Within rVV10, Sn2Pt2S3Se5 in Pm, monoclinic is found to have a mean nearest-neighbour (NN) distance of platinum for a coordination number of 6 of 2.525 Å.